## BaAlF6 (Fm-3m)
PBEsol results
lowest q = 0 optical phonon frequency ν_opt (minus sign if imaginary): 16.48 1/cm